monoclinic Li₄ScSbO₆ in C2, No. 5 / r²SCAN / E_f: -2.42 eV/atom
ZrGeTe in P4/nmm / r2SCAN+rVV10 / ρ: 7.13 g/cm3 / energy above the convex hull of competing phases: -57 meV atom⁻¹ / DOS(EF): 0.14 per eV per atom [expt.: density = 7.66 g/cm³ (tetragonal, X-ray density)]